Simulation summary

[GGA-PBEsol] HoB12 in Fm-3m, cubic, (001) slab, 3.7 Å thick film: work function = 5.89 eV; vs measured: HoB12 (phase not stated): work function = 4.43 eV (compact sample, effective value at 1900 K, thermionic emission)